Cd3Mg3S5Se (P3m1, no. 156) by MS2 => calculated smallest direct gap 2.062 eV